With PBEsol, we obtain for thortveitite-type In₂Si₂O₇ (under biaxial strain of -1% in the (001) plane) an E_strained − E_unstrained of 1.740 meV/atom and an average in-plane normal stress (+ tensile, − compressive) of -2.112 GPa.
With MACE-MPA-0 (machine-learned potential), we obtain for Hf2AuAl3 (R-3m) (+1.2% biaxial strain in the (11-20) plane) an E_strained − E_unstrained of 4.618 meV/atom and an average in-plane normal stress (+ tensile, − compressive) of 3.446 GPa.
Calculations on monoclinic Pb₄S₂SeTe (No. 10) (under biaxial strain of -0.5% in the (001) plane) with PET-MAD-S 1.6 (machine-learned potential) yield an E_strained − E_unstrained of 0.297 meV/atom and an average in-plane normal stress (+ tensile, − compressive) of -0.311 GPa.
Calculations on rhombohedral In₂SeS (No. 160) (+1.5% [0001] uniaxial strain, lateral dimensions fixed) with PBE+D3(BJ) yield an E_strained − E_unstrained of 0.569 meV/atom and a stress along the uniaxial loading direction (positive for tension) of 0.465 GPa.
Calculations on monoclinic V₂TaNbO₈ (No. 12) (under biaxial strain of -1.5% in the (100) plane) with PET-OMat-S (machine-learned potential) yield an E_strained − E_unstrained of 4.572 meV/atom and an average in-plane normal stress (+ tensile, − compressive) of -4.340 GPa.
Calculations on matlockite (PbFCl) (under biaxial strain of -1.5% in the (001) plane) with SevenNet-l3i5 (machine-learned potential) yield an E_strained − E_unstrained of 1.713 meV/atom and an average in-plane normal stress (+ tensile, − compressive) of -0.877 GPa.
With rigid-ion Morse (force field), we obtain for Sc2TiSiO7 (Cm) (-0.5% uniaxial strain along [100]) an E_strained − E_unstrained of 0.101 meV/atom and a stress along the uniaxial loading direction (positive for tension) of -0.522 GPa.
Calculations on hexagonal MoNbN₂ (No. 187) (+2.25% shear deformation between [0001] and [112̄0]) with PET-MAD-S 1.6 (machine-learned potential) yield an E_strained − E_unstrained of 2.382 meV/atom and a stress in shear of 3.311 GPa.
Calculations on Ta3Nb2N5 (Amm2) (-0.5% biaxial strain in the (001) plane) with PET-OMAD-S (machine-learned potential) yield an E_strained − E_unstrained of 1.229 meV/atom and an average in-plane normal stress (+ tensile, − compressive) of -3.566 GPa.
Calculations on tetragonal CoSn₂ (No. 140) (under biaxial strain of -1.5% in the (001) plane) with PET-OMat-S (machine-learned potential) yield an E_strained − E_unstrained of 5.505 meV/atom and an average in-plane normal stress (+ tensile, − compressive) of -3.268 GPa.
Calculations on rhombohedral SnGe (No. 160) (under biaxial strain of +0.5% in the (0001) plane) with GFN1-xTB (tight binding) yield an E_strained − E_unstrained of 0.458 meV/atom and an average in-plane normal stress (+ tensile, − compressive) of 0.401 GPa.
With PBE, we obtain for orthorhombic Ca₃SiO (No. 74) (ε_biax = +2% in the (001) plane, all other strains zero) an E_strained − E_unstrained of 7.001 meV/atom and an average in-plane normal stress (+ tensile, − compressive) of 2.667 GPa.